Computed values

Li$_2$GeO$_3$(1 0 0) (space group #36), 4.8 Å thick / PBE / electron affinity: 2.50 eV